Relaxed structures from a DFT study of interstitial Mo in MgZn3Se4 (P-43m)

They can include metastable forms and reference structures, such as a clean host or a free molecule. Learned potentials proposed many of the starting structures, and made any amorphous part.

A periodic cell (Mg12MoSe48Zn36), relaxed in r2SCAN:
97
Lattice="5.7376 11.4751 5.7376 5.7376 5.7376 -11.4751 -5.7376 11.4751 -5.7376" pbc="T T T"
Se 1.436 18.697 -15.723
Zn 2.796 17.145 -14.259
Se 1.454 15.688 -12.927
Se 4.257 18.709 -12.902
Zn 2.889 14.312 -11.468
Mg 0.012 17.201 -11.462
Zn 2.859 20.102 -11.468
Se 4.291 9.992 -10.046
Se 1.47 12.935 -10.012
Se -1.453 15.716 -10.001
Se 4.28 15.739 -10.02
Se 1.473 18.681 -10.003
Se 4.282 21.487 -10.007
Zn 2.913 11.472 -8.658
Zn 5.742 8.623 -8.59
Zn -2.842 11.457 -8.571
Zn 8.597 11.482 -8.589
Zn 0.013 14.324 -8.569
Zn 5.736 14.337 -8.615
Zn 2.883 17.206 -8.621
Zn 0.005 20.077 -8.611
Zn 5.743 20.073 -8.618
Zn 2.875 22.943 -8.615
Zn 5.727 25.794 -8.63
Se 1.585 9.897 -7.321
Se 4.29 7.17 -7.218
Se 7.202 10.017 -7.196
Se 4.274 12.938 -7.218
Se 1.487 15.747 -7.218
Se 7.213 15.732 -7.221
Se 4.28 18.675 -7.214
Se 1.477 21.48 -7.215
Se 7.218 21.475 -7.223
Se 4.275 24.407 -7.211
Se -1.399 12.881 -7.148
Mg 0.163 11.328 -5.891
Zn 2.849 14.318 -5.75
Zn -2.935 14.43 -5.806
Mg 5.737 17.186 -5.757
Zn 2.879 20.078 -5.753
Zn 8.612 20.064 -5.761
Zn 2.911 8.559 -5.742
Zn -2.839 8.653 -5.746
Mg -5.712 11.469 -5.738
Mg 5.739 11.476 -5.739
Zn 8.605 14.339 -5.743
Mg 0.015 17.193 -5.745
Mg 5.75 22.938 -5.749
Zn 2.875 25.806 -5.742
Se 1.469 7.206 -4.279
Se 4.275 9.996 -4.277
Se -1.398 10.074 -4.33
Se 1.428 12.88 -4.333
Se 7.212 12.941 -4.273
Mo -1.463 12.954 -4.265
Se 4.267 15.718 -4.286
Se 10.015 15.735 -4.285
Se 7.218 18.649 -4.303
Se 1.481 18.679 -4.286
Se 4.277 21.478 -4.279
Se -1.474 15.793 -4.248
Zn 2.894 5.748 -2.9
Zn 0.016 8.65 -2.889
Zn 2.854 11.456 -2.89
Zn 5.748 14.338 -2.878
Zn 2.903 17.228 -2.897
Zn 8.615 17.194 -2.884
Zn 5.745 20.047 -2.917
Zn 0.006 20.07 -2.884
Zn 0.089 14.424 -2.79
Se 1.458 4.287 -1.523
Se -1.447 7.216 -1.501
Se 4.284 7.196 -1.474
Se 1.484 10.001 -1.464
Se 4.273 12.927 -1.494
Se 7.217 15.734 -1.474
Se -1.46 18.687 -1.468
Se 4.283 18.688 -1.474
Se 1.466 21.472 -1.48
Se 1.527 15.774 -1.447
Mg 0.011 5.751 -0.013
Zn 2.881 8.593 -0.007
Mg 0.007 11.472 -0.021
Mg 5.749 11.472 -0.008
Zn 2.894 14.317 0
Mg 0.008 17.228 0.004
Mg 5.748 17.206 -0.015
Se 1.473 7.209 1.463
Se 4.28 10.001 1.456
Se 1.477 12.934 1.46
Se 7.234 12.922 1.475
Se 4.283 15.733 1.457
Se 1.504 18.696 1.452
Zn 5.737 14.315 2.846
Zn 2.877 11.461 2.856
Zn 2.881 17.204 2.855
Se 4.281 12.923 4.258

A periodic cell (Mg12MoSe48Zn36, charge +1, net moment 1 μB), relaxed in r2SCAN:
97
Lattice="5.7376 11.4751 5.7376 5.7376 5.7376 -11.4751 -5.7376 11.4751 -5.7376" pbc="T T T"
Se 1.443 18.673 -15.687
Zn 2.705 17.044 -14.272
Se 1.408 15.647 -12.871
Se 4.266 24.418 -12.939
Mg 5.729 11.491 -11.475
Zn 2.845 20.104 -11.499
Mg 5.736 28.673 -11.468
Zn 2.897 14.295 -11.441
Mg -0.018 17.198 -11.438
Mg 5.728 22.985 -11.437
Se 4.279 9.99 -10.038
Se 1.464 12.92 -9.998
Se 7.196 12.948 -10.005
Se -1.475 15.708 -9.984
Se 4.272 15.755 -10.022
Se 1.473 18.684 -10.021
Se 7.193 18.666 -10.014
Se 4.268 21.467 -10.018
Zn 5.713 8.637 -8.572
Zn 2.908 11.469 -8.64
Zn 8.563 11.495 -8.57
Zn 0.027 14.341 -8.586
Zn 5.724 14.347 -8.606
Zn 2.872 17.219 -8.623
Zn 8.595 17.196 -8.608
Zn 0.003 20.074 -8.607
Zn 5.729 20.067 -8.609
Zn 2.858 22.929 -8.615
Zn 8.604 22.935 -8.599
Zn 5.697 25.773 -8.623
Se 1.575 9.902 -7.29
Se 4.285 7.162 -7.213
Se 7.175 10.029 -7.191
Se -1.412 12.881 -7.162
Se 4.247 12.951 -7.201
Se 7.199 15.731 -7.211
Se 1.466 15.759 -7.211
Se 4.266 18.671 -7.209
Se 10.004 18.659 -7.205
Se 1.465 21.47 -7.208
Se 7.203 21.469 -7.213
Se 4.254 24.389 -7.205
Mg 0.142 11.327 -5.874
Zn -2.871 8.631 -5.751
Zn -2.95 14.432 -5.831
Zn 2.912 8.55 -5.731
Mg 5.709 11.492 -5.717
Zn 8.591 14.336 -5.74
Zn 2.829 14.35 -5.745
Mg 0.004 17.2 -5.725
Mg 5.72 17.182 -5.747
Zn 2.866 20.071 -5.747
Zn 8.595 20.059 -5.748
Mg 5.735 22.932 -5.741
Zn 2.862 25.801 -5.738
Se 1.464 7.206 -4.269
Se 4.257 9.997 -4.263
Se -1.429 10.075 -4.288
Se 1.372 12.923 -4.274
Se 7.202 12.938 -4.265
Mo -1.497 12.963 -4.257
Se 4.247 15.72 -4.267
Se 10.002 15.728 -4.274
Se 7.207 18.639 -4.294
Se 1.468 18.676 -4.267
Se 4.271 21.465 -4.27
Se -1.456 15.75 -4.195
Zn 2.89 5.754 -2.887
Zn 0.032 8.626 -2.854
Zn 2.851 11.452 -2.862
Zn 5.735 14.333 -2.869
Zn 8.598 17.187 -2.875
Zn 2.916 17.256 -2.881
Zn 5.749 20.046 -2.911
Zn -0.012 20.071 -2.88
Zn 2.867 22.91 -2.86
Zn 0.173 14.528 -2.757
Se -1.481 12.973 -1.552
Se 1.438 4.297 -1.513
Se -1.459 7.216 -1.49
Se 4.279 7.193 -1.461
Se 4.259 12.926 -1.481
Se 7.201 15.728 -1.464
Se 4.294 18.703 -1.452
Se 1.455 21.474 -1.469
Se 1.477 10.002 -1.449
Se 1.574 15.826 -1.37
Zn 2.881 8.589 0.006
Mg -0.011 11.484 -0.034
Mg 5.739 11.465 -0.004
Zn 2.915 14.305 0.049
Mg 5.742 17.201 0.002
Se 4.266 10.002 1.466
Se 7.22 12.92 1.48
Se 4.286 15.737 1.486
Se 1.498 18.7 1.477
Zn 5.727 14.3 2.858

A periodic cell (Mg12MoSe48Zn36, charge +3, net moment 3 μB), relaxed in r2SCAN:
97
Lattice="5.7376 11.4751 5.7376 5.7376 5.7376 -11.4751 -5.7376 11.4751 -5.7376" pbc="T T T"
Zn 2.671 16.997 -14.147
Se 1.35 15.629 -12.82
Mg 5.694 11.549 -11.484
Zn 2.883 14.304 -11.391
Mg -0.048 17.209 -11.4
Zn 2.814 20.145 -11.431
Mg 5.724 23.015 -11.417
Se 4.303 9.993 -10.049
Se 1.445 12.915 -9.969
Se -1.503 15.711 -9.956
Se 4.268 15.753 -9.996
Se 1.47 18.686 -10.01
Se 7.189 18.678 -10.007
Se 4.276 21.474 -10.013
Zn 2.94 11.489 -8.65
Zn 5.701 8.664 -8.553
Zn 0.039 14.381 -8.593
Zn 5.745 14.353 -8.588
Zn 8.591 17.203 -8.6
Zn 2.897 17.253 -8.603
Zn 0.009 20.093 -8.59
Zn 5.732 20.074 -8.592
Zn 2.85 22.932 -8.608
Zn 8.592 22.943 -8.599
Zn 5.658 25.77 -8.624
Zn 8.548 11.514 -8.545
Se 1.61 9.874 -7.352
Se 4.304 7.161 -7.227
Se 7.187 10.021 -7.192
Se 4.255 12.95 -7.194
Se 7.203 15.736 -7.208
Se 1.47 15.774 -7.217
Se 4.265 18.694 -7.186
Se 10.002 18.681 -7.204
Se 1.457 21.482 -7.201
Se 7.201 21.487 -7.206
Se 4.241 24.392 -7.201
Se -1.471 12.932 -7.047
Mg 0.209 11.266 -5.953
Zn -3.072 14.531 -5.949
Zn 2.861 14.389 -5.783
Mg 0.013 17.219 -5.755
Mg 11.449 17.193 -5.762
Zn 2.938 8.567 -5.746
Mg 5.721 11.502 -5.71
Zn 8.593 14.343 -5.745
Mg 5.709 17.176 -5.746
Zn 2.845 20.088 -5.737
Zn 8.584 20.072 -5.749
Mg 5.722 22.939 -5.74
Se 1.454 7.247 -4.302
Se 4.26 10.006 -4.27
Se -1.462 10.169 -4.274
Mo -1.473 12.943 -4.267
Se 1.307 12.932 -4.277
Se 7.213 12.945 -4.268
Se -4.175 12.953 -4.255
Se -1.488 15.644 -4.254
Se 4.227 15.718 -4.257
Se 10.007 15.743 -4.277
Se 7.202 18.643 -4.302
Se 1.45 18.676 -4.267
Se 4.258 21.487 -4.255
Zn 2.882 5.813 -2.906
Zn 5.745 14.335 -2.875
Zn 8.59 17.194 -2.882
Zn 2.91 17.279 -2.887
Zn 5.725 20.032 -2.941
Zn -0.026 20.08 -2.895
Zn 2.815 22.896 -2.882
Zn 0.046 8.617 -2.836
Zn 2.873 11.417 -2.831
Zn 0.214 14.529 -2.674
Se 1.351 4.382 -1.584
Se -1.489 12.952 -1.562
Se 4.271 7.205 -1.459
Se -1.496 7.265 -1.499
Se 4.243 12.938 -1.496
Se 7.2 15.74 -1.468
Se -1.468 18.674 -1.478
Se 1.437 21.48 -1.474
Se 1.475 9.995 -1.442
Se 4.286 18.723 -1.448
Se 1.575 15.857 -1.349
Zn 2.901 8.605 0.03
Mg 0.019 11.446 0.018
Mg 5.733 11.483 -0.008
Zn 8.591 14.335 -0.013
Mg 5.738 17.209 -0.009
Zn 2.826 20.097 -0.047
Zn 2.916 14.302 0.055
Se 1.471 7.203 1.469
Se 4.269 10.024 1.47
Se 7.215 12.94 1.485
Se 4.266 15.761 1.468
Se 1.499 18.736 1.489
Zn 5.68 14.305 2.818

A periodic cell (Mg6MoSe24Zn18, charge -1, net moment 3 μB), relaxed in r2SCAN with forces of up to 0.19 eV/Å left:
49
Lattice="-5.7376 -5.7376 5.7376 -5.7376 5.7376 5.7376 -5.7376 0 -11.4751" pbc="T T T"
Zn -8.577 0.03 -8.633
Se -7.226 1.468 -7.208
Zn -8.644 -2.88 -5.776
Mg -5.735 -0.077 -5.826
Zn -8.642 2.853 -5.755
Mg -11.459 0.001 -5.682
Se -10.075 -4.263 -4.343
Se -7.314 -1.422 -4.323
Se -10.016 1.484 -4.261
Se -4.385 1.453 -4.287
Zn -2.906 -0.007 -2.955
Zn -11.524 -2.897 -2.909
Zn -5.91 -2.839 -2.897
Zn -8.65 0.021 -2.86
Zn -5.898 2.835 -2.909
Zn -11.443 2.978 -2.887
Se -7.343 -4.298 -1.552
Se -4.311 -1.466 -1.583
Se -12.982 1.538 -1.564
Se -10.1 -1.458 -1.514
Se -15.671 -1.401 -1.506
Se -7.338 1.507 -1.494
Se -9.99 4.212 -1.458
Mg -5.767 0.057 -0.192
Zn -8.787 -2.96 -0.094
Mg -11.592 0.023 -0.072
Se -7.015 -1.781 1.124
Zn -7.8 1.803 1.064
Se -13.019 -1.455 1.41
Se -1.516 -1.433 1.444
Se -10.278 1.499 1.44
Se -4.21 1.464 1.411
Se -7.254 4.284 1.431
Mo -6.435 0.224 2.655
Zn -5.732 -3.004 2.772
Zn -14.504 -0.072 2.838
Zn -8.896 -0.007 2.846
Zn -5.681 3.029 2.798
Se -7.244 -4.281 4.203
Se -4.354 -1.456 4.172
Se -10.168 -1.544 4.251
Se -6.954 1.827 4.586
Zn -8.621 -2.824 5.616
Mg -11.602 -0.005 5.662
Mg -5.785 5.715 5.668
Zn -8.757 2.968 5.751
Se -10.003 1.378 7.109
Se -7.231 -1.497 7.153
Zn -8.566 0.022 8.541

A periodic cell (Mg6MoSe24Zn18, charge +3, net moment 3 μB), relaxed in HSE06:
49
Lattice="-5.7376 -5.7376 5.7376 -5.7376 5.7376 5.7376 -5.7376 0 -11.4751" pbc="T T T"
Se -7.2 -1.479 -9.952
Se -7.218 1.479 -7.186
Zn -8.842 -2.687 -5.968
Zn -8.672 2.897 -5.792
Mg -5.783 0.026 -5.71
Se -9.914 -4.304 -4.29
Se -7.218 -1.602 -4.285
Se -12.939 -1.446 -4.261
Se -10.013 1.481 -4.278
Zn -11.54 -2.879 -2.887
Zn -8.62 0.031 -2.898
Zn -2.83 0.064 -2.87
Zn -11.514 2.823 -2.868
Zn -5.515 -2.69 -2.68
Se -9.888 -1.608 -1.624
Se -7.238 1.488 -1.513
Se -4.179 -1.338 -1.346
Se -12.996 1.422 -1.308
Se -10.148 4.163 -1.35
Mg -11.297 -0.223 -0.227
Zn -8.624 -2.896 0.014
Mg -5.786 0.069 0.027
Zn -8.614 2.84 0.013
Se -7.259 -1.459 1.415
Se -12.954 -1.314 1.448
Se -7.27 4.271 1.448
Se -10.039 -4.265 1.463
Mo -12.957 1.449 1.452
Se -10.2 1.424 1.461
Se -4.287 1.507 1.456
Zn -5.806 -2.878 2.816
Zn -2.876 0.062 2.821
Zn -5.789 2.856 2.833
Zn -11.446 -2.841 2.898
Zn -8.643 -0.074 2.904
Zn -14.541 -0.225 3.052
Se -4.414 -1.331 4.152
Se -12.923 1.434 4.151
Se -7.291 1.486 4.213
Se -7.182 -4.247 4.296
Se -10.021 -1.485 4.296
Se -4.337 4.246 4.255
Zn -8.6 -2.87 5.749
Mg -5.825 0.079 5.729
Mg -5.768 5.685 5.719
Mg -11.456 -0.045 5.761
Zn -8.582 2.848 5.784
Se -10.022 1.47 7.219
Zn -8.7 -0.074 8.596

A periodic cell (Mg6MoSe24Zn18, charge +2, net moment 2 μB), relaxed in HSE06:
49
Lattice="-5.7376 -5.7376 5.7376 -5.7376 5.7376 5.7376 -5.7376 0 -11.4751" pbc="T T T"
Se -7.211 1.468 -7.199
Zn -8.807 -2.691 -5.952
Zn -8.662 2.871 -5.781
Mg -5.786 0.003 -5.709
Se -9.942 -4.262 -4.3
Se -7.226 -1.584 -4.274
Se -12.951 -1.45 -4.26
Se -10.024 1.467 -4.272
Se -12.933 4.259 -4.231
Zn -11.515 -2.875 -2.889
Zn -8.613 -0.001 -2.903
Zn -2.829 0.057 -2.876
Zn -11.51 2.826 -2.857
Zn -5.726 2.869 -2.846
Zn -5.542 -2.695 -2.698
Se -7.181 -4.261 -1.555
Se -9.935 -1.562 -1.576
Se -7.247 1.472 -1.495
Se -4.185 -1.344 -1.358
Se -10.111 4.199 -1.388
Se -12.995 1.441 -1.34
Mg -11.373 -0.193 -0.153
Zn -8.626 -2.889 -0.003
Mg -5.79 0.053 0.03
Zn -8.634 2.839 0.014
Se -7.265 -1.46 1.432
Se -12.945 -1.42 1.437
Se -7.259 4.268 1.446
Se -10.032 -4.277 1.46
Mo -12.982 1.433 1.474
Se -10.176 1.445 1.465
Se -4.289 1.504 1.453
Zn -5.797 -2.875 2.82
Zn -2.867 0.056 2.815
Zn -5.785 2.862 2.842
Zn -8.67 -0.048 2.882
Zn -14.47 -0.218 2.985
Se -4.396 -1.338 4.157
Se -7.285 1.479 4.22
Se -7.18 -4.25 4.295
Se -10.032 -1.486 4.285
Se -4.323 4.245 4.26
Zn -8.606 -2.863 5.741
Mg -11.478 -0.027 5.737
Mg -5.821 0.063 5.732
Mg -5.742 5.704 5.733
Zn -8.589 2.85 5.779
Se -10.026 1.463 7.214
Zn -8.673 -0.049 8.617

A periodic cell (Mg6MoSe24Zn18, charge +1, net moment 1 μB), relaxed in HSE06:
49
Lattice="-5.7376 -5.7376 5.7376 -5.7376 5.7376 5.7376 -5.7376 0 -11.4751" pbc="T T T"
Se -7.219 -1.485 -9.975
Se -7.229 1.483 -7.192
Zn -8.726 -2.769 -5.847
Zn -8.644 2.903 -5.752
Mg -5.771 0.026 -5.719
Se -10.032 1.484 -4.278
Se -10.03 -4.307 -4.244
Se -7.193 -1.479 -4.239
Zn -11.517 -2.87 -2.886
Zn -8.619 0.027 -2.894
Zn -2.844 0.047 -2.884
Zn -11.524 2.826 -2.853
Zn -5.589 -2.682 -2.766
Se -9.944 -1.54 -1.563
Se -7.236 1.491 -1.482
Se -4.195 -1.377 -1.381
Se -12.961 1.397 -1.417
Se -10.106 4.197 -1.388
Mg -11.385 -0.149 -0.141
Zn -8.591 -2.896 -0.043
Mg -5.781 0.04 0.013
Zn -8.649 2.83 0.035
Se -7.242 -1.468 1.438
Se -12.944 -1.397 1.446
Se -7.247 4.272 1.445
Se -10.013 -4.255 1.451
Se -10.148 1.434 1.466
Mo -12.994 1.473 1.453
Se -4.291 1.481 1.468
Zn -5.776 -2.873 2.839
Zn -5.782 2.862 2.849
Zn -11.477 -2.848 2.865
Zn -14.521 -0.181 2.941
Zn -8.671 -0.041 2.86
Zn -2.876 0.029 2.854
Se -4.338 -1.413 4.226
Se -12.932 1.46 4.159
Se -7.265 1.46 4.23
Se -7.193 -4.259 4.286
Se -10.025 -1.489 4.28
Se -4.324 4.254 4.263
Zn -8.613 -2.876 5.744
Mg -11.498 -0.017 5.701
Mg -5.791 0.036 5.734
Mg -5.759 5.706 5.743
Zn -8.597 2.836 5.77
Se -7.226 -1.455 7.204
Se -10.043 1.454 7.199
Zn -8.67 -0.04 8.609

A periodic cell (Mg6MoSe24Zn18), relaxed in HSE06:
49
Lattice="-5.7376 -5.7376 5.7376 -5.7376 5.7376 5.7376 -5.7376 0 -11.4751" pbc="T T T"
Zn -8.587 0.019 -8.619
Se -7.207 1.484 -7.201
Zn -8.692 -2.783 -5.812
Mg -11.485 0.02 -5.721
Mg -5.736 0.02 -5.739
Zn -8.597 2.908 -5.737
Mg -11.464 5.718 -5.733
Se -10.031 -4.288 -4.271
Se -7.186 -1.436 -4.283
Se -10.006 1.492 -4.277
Se -12.935 4.256 -4.259
Zn -11.48 -2.883 -2.897
Zn -8.576 0.022 -2.907
Zn -2.857 0.017 -2.89
Zn -5.66 -2.784 -2.779
Zn -14.338 -0.01 -2.829
Zn -11.498 2.829 -2.841
Se -9.907 -1.55 -1.571
Se -7.206 1.493 -1.476
Se -7.192 -4.286 -1.442
Se -4.221 -1.43 -1.419
Se -12.903 1.408 -1.397
Se -10.048 4.224 -1.426
Mg -11.34 -0.133 -0.14
Zn -8.581 -2.887 0
Mg -5.763 0.015 -0.004
Zn -8.63 2.833 0.023
Se -12.888 -1.4 1.409
Se -10.079 1.408 1.419
Se -10.013 -4.252 1.468
Se -7.214 -1.454 1.472
Mo -12.949 1.474 1.475
Se -4.276 1.463 1.457
Se -7.214 4.255 1.465
Zn -5.757 -2.883 2.851
Zn -11.48 -2.829 2.856
Zn -8.655 -0.009 2.86
Zn -5.752 2.849 2.867
Zn -14.423 -0.089 2.951
Se -4.313 -1.423 4.229
Se -7.196 -4.284 4.277
Se -10.011 -1.475 4.284
Se -7.225 1.448 4.264
Se -4.287 4.258 4.264
Zn -8.597 -2.875 5.739
Mg -11.475 -0.017 5.741
Zn -8.594 2.838 5.767
Se -7.212 -1.455 7.206
Se -10.009 1.442 7.224

A periodic cell (Mg6MoSe24Zn18, charge -1, net moment 3 μB), relaxed in HSE06:
49
Lattice="-5.7376 -5.7376 5.7376 -5.7376 5.7376 5.7376 -5.7376 0 -11.4751" pbc="T T T"
Zn -8.561 0.002 -8.627
Se -7.241 1.442 -7.186
Zn -8.66 -2.815 -5.664
Mg -5.77 0.005 -5.745
Se -9.921 -4.355 -4.264
Se -7.207 -1.426 -4.222
Se -4.297 1.428 -4.237
Se -10.138 1.362 -4.133
Zn -5.739 -2.854 -2.863
Zn -2.891 -0.051 -2.868
Zn -5.772 2.85 -2.863
Zn -11.393 -3.028 -2.805
Zn -8.598 0.019 -2.818
Zn -11.4 2.997 -2.848
Mo -12.09 -0.171 -2.736
Se -7.183 -4.256 -1.456
Se -9.915 -1.501 -1.405
Se -4.283 -1.474 -1.434
Se -7.203 1.463 -1.41
Se -9.933 4.367 -1.446
Zn -13.485 -1.777 -1.151
Se -12.626 1.782 -1.14
Mg -5.772 -0.038 0.031
Zn -8.669 2.845 -0.007
Zn -8.58 -2.945 0.085
Mg -11.467 -0.1 0.156
Se -7.264 4.234 1.45
Se -12.997 -1.6 1.474
Se -7.247 -1.459 1.524
Se -4.332 1.428 1.504
Se -9.998 1.453 1.529
Zn -14.216 -0.035 2.845
Zn -5.805 -2.856 2.93
Zn -8.653 -0.019 2.933
Zn -5.853 2.82 2.872
Se -4.22 -1.482 4.213
Se -7.268 -4.312 4.258
Se -10.064 -1.489 4.303
Se -7.264 1.426 4.317
Se -4.503 4.221 4.27
Mg -5.659 0.009 5.649
Zn -8.722 -2.956 5.725
Mg -5.767 -5.71 5.757
Mg -11.535 -0.024 5.753
Zn -8.63 2.85 5.783
Se -6.881 -1.834 6.851
Se -10.151 1.524 7.177
Se -7.207 4.264 7.195
Zn -8.841 0.006 8.579

A periodic cell (Mg6MoSe24Zn18, charge +4, net moment 2 μB), relaxed in HSE06:
49
Lattice="-5.7376 -5.7376 5.7376 -5.7376 5.7376 5.7376 -5.7376 0 -11.4751" pbc="T T T"
Se -7.208 1.412 -7.223
Zn -8.62 -2.602 -5.727
Mg -5.741 0.016 -5.699
Zn -8.618 2.637 -5.731
Se -9.992 -4.316 -4.302
Se -7.168 -1.453 -4.241
Se -10.024 1.412 -4.234
Zn -11.222 3.152 -3.121
Zn -8.539 0.004 -2.859
Zn -2.904 -0.01 -2.859
Zn -11.748 -2.586 -2.6
Zn -5.435 2.602 -2.59
Se -9.928 -1.514 -1.504
Se -4.292 -1.432 -1.463
Se -7.219 1.49 -1.455
Se -7.16 -4.214 -1.434
Se -15.72 -1.403 -1.389
Se -12.98 1.426 -1.417
Se -10.011 4.274 -1.406
Mo -14.355 0.033 0.007
Mg -11.182 0.012 0.006
Mg -5.749 -0.004 0.008
Mg -0.318 0.012 0.01
Zn -8.573 2.878 0.037
Zn -8.549 -2.86 0.06
Se -9.985 -4.273 1.432
Se -12.993 -1.403 1.407
Se -1.568 -1.514 1.523
Se -7.204 -1.432 1.482
Se -9.956 1.515 1.516
Se -4.278 1.488 1.472
Se -7.224 4.326 1.464
Zn -6.06 2.599 2.608
Zn -5.799 -2.852 2.87
Zn -8.593 -0.011 2.876
Zn -2.955 0.005 2.876
Zn -11.436 2.883 2.887
Zn -14.316 0.036 3.136
Se -7.28 -4.222 4.238
Se -10.011 -1.41 4.295
Se -4.329 -1.45 4.259
Se -7.25 1.464 4.324
Zn -8.662 -2.86 5.718
Mg -11.486 0.012 5.749
Mg -5.756 0.017 5.719
Zn -8.686 2.878 5.696
Se -7.226 -1.463 7.162
Se -10.075 1.524 7.193
Zn -8.653 0.04 8.357

A periodic cell (Mg6MoSe24Zn18, charge -2, net moment 2 μB), relaxed in HSE06 with forces of up to 0.22 eV/Å left:
49
Lattice="-5.7376 -5.7376 5.7376 -5.7376 5.7376 5.7376 -5.7376 0 -11.4751" pbc="T T T"
Se -9.972 -1.517 -7.237
Se -7.34 1.284 -7.108
Mg -11.486 -5.653 -5.723
Mg -5.787 -0.056 -5.724
Zn -8.658 -2.869 -5.638
Se -4.326 1.434 -4.262
Se -9.997 -4.298 -4.175
Se -7.22 -1.459 -4.187
Se -10.163 1.329 -4.113
Zn -2.908 -0.054 -2.899
Zn -5.747 -2.856 -2.816
Mo -11.893 -0.45 -2.752
Zn -8.55 0.065 -2.812
Zn -11.446 2.968 -2.846
Zn -11.56 -2.99 -2.707
Se -7.197 -4.261 -1.414
Se -4.29 -1.456 -1.416
Se -7.142 1.524 -1.419
Se -9.961 4.329 -1.438
Se -12.771 1.685 -1.295
Zn -13.405 -1.854 -1.16
Se -9.793 -1.236 -1.206
Mg -5.787 -0.02 0.044
Zn -8.661 2.834 -0.01
Zn -8.613 -2.908 0.074
Mg -11.557 -0.016 0.142
Se -7.251 4.249 1.428
Se -13.045 -1.551 1.485
Se -7.206 -1.487 1.542
Se -4.33 1.432 1.501
Se -10.024 1.486 1.534
Zn -11.51 -2.818 2.834
Zn -2.85 -0.076 2.838
Zn -5.77 -2.904 2.939
Zn -14.273 -0.011 2.87
Zn -8.626 -0.002 2.895
Zn -5.801 2.888 2.876
Se -7.295 -4.331 4.228
Se -10.071 -1.449 4.255
Se -7.247 1.477 4.266
Se -4.456 4.278 4.281
Mg -5.68 0.037 5.626
Zn -8.755 -2.935 5.693
Mg -11.493 -0.004 5.765
Zn -8.619 2.846 5.771
Se -6.916 -1.806 6.674
Se -7.187 4.275 7.147
Se -10.062 1.478 7.207
Zn -8.648 -0.077 8.542

A periodic cell (Mg6MoSe24Zn18, charge -4), relaxed in HSE06 with forces of up to 0.11 eV/Å left:
49
Lattice="-5.7376 -5.7376 5.7376 -5.7376 5.7376 5.7376 -5.7376 0 -11.4751" pbc="T T T"
Mg -5.821 0.014 -11.335
Se -7.341 1.471 -7.246
Se -10.011 -1.523 -7.039
Mg -4.764 0.929 -6.72
Mg -11.47 -0.028 -5.653
Zn -8.718 2.739 -5.678
Zn -7.803 -3.188 -4.966
Se -6.709 -0.932 -4.782
Se -10.495 -3.88 -4.351
Se -10.039 1.405 -4.204
Zn -12.185 -2.694 -3.085
Zn -6.123 -2.831 -3.036
Zn -5.75 2.704 -2.999
Zn -2.975 -0.037 -2.867
Zn -11.444 2.845 -2.88
Zn -14.499 0.15 -2.693
Mo -8.748 -3.198 -2.573
Zn -7.753 -0.816 -2.519
Se -10.47 -1.426 -1.952
Se -9.872 4.237 -1.628
Se -4.343 -1.527 -1.483
Se -7.182 1.414 -1.479
Se -12.938 1.499 -1.41
Zn -8.281 -2.678 -0.146
Mg -11.432 -0.085 -0.092
Zn -8.689 2.807 -0.072
Mg -5.744 -0.028 0.005
Se -12.88 -1.604 1.334
Se -9.799 -4.171 1.431
Se -10.064 1.438 1.435
Se -1.566 -1.489 1.531
Se -4.331 1.454 1.518
Se -7.285 4.139 1.548
Se -7.176 -1.353 1.611
Zn -14.048 0.099 2.682
Zn -8.712 0.047 2.912
Zn -3.004 -0.087 2.993
Zn -5.81 2.821 2.967
Zn -5.791 -2.751 3.052
Se -10.108 -1.542 4.198
Se -7.266 -4.326 4.301
Se -7.28 1.446 4.366
Se -4.369 4.293 4.365
Se -12.562 1.224 4.519
Zn -8.758 -2.943 5.655
Zn -8.713 2.881 5.781
Mg -11.363 -0.236 5.987
Se -7.696 -1.184 6.995
Se -10.132 1.552 7.331

A periodic cell (Mg6MoSe24Zn18, charge +6), relaxed in HSE06 with forces of up to 0.16 eV/Å left:
49
Lattice="-5.7376 -5.7376 5.7376 -5.7376 5.7376 5.7376 -5.7376 0 -11.4751" pbc="T T T"
Se -7.183 1.382 -7.259
Zn -8.608 -2.472 -5.74
Mg -5.723 0.016 -5.691
Zn -8.604 2.497 -5.744
Se -9.928 -4.4 -4.38
Se -7.132 -1.472 -4.232
Se -10.023 1.386 -4.223
Zn -11.152 3.206 -3.201
Zn -8.494 0 -2.855
Zn -2.906 -0.025 -2.883
Zn -11.792 -2.53 -2.543
Zn -5.347 2.546 -2.547
Se -9.883 -1.56 -1.549
Se -4.284 -1.423 -1.472
Se -7.198 1.503 -1.481
Se -7.117 -4.195 -1.446
Se -15.665 -1.383 -1.374
Se -13.026 1.346 -1.366
Se -10.019 4.242 -1.405
Mg -0.442 -0.053 -0.022
Mo -14.344 -0.013 -0.006
Mg -11.037 -0.042 0.013
Mg -5.739 0.002 -0.004
Zn -8.533 2.866 0.031
Zn -8.514 -2.869 0.074
Se -9.967 -4.272 1.411
Se -13.025 -1.378 1.367
Se -7.188 -1.423 1.468
Se -9.923 1.514 1.511
Se -4.272 1.499 1.469
Se -7.218 4.33 1.451
Se -1.589 -1.568 1.55
Zn -6.118 2.545 2.539
Zn -2.978 0.001 2.849
Zn -5.83 -2.862 2.851
Zn -8.566 -0.023 2.878
Zn -11.377 2.875 2.879
Zn -14.3 0.027 3.281
Se -7.284 -4.225 4.22
Se -4.344 -1.468 4.226
Se -9.991 -1.405 4.283
Se -7.24 1.469 4.32
Zn -8.673 -2.872 5.698
Mg -11.476 -0.013 5.735
Mg -5.751 0.02 5.689
Zn -8.696 2.867 5.658
Se -7.193 -1.493 7.136
Se -10.094 1.54 7.176
Zn -8.652 0.022 8.189
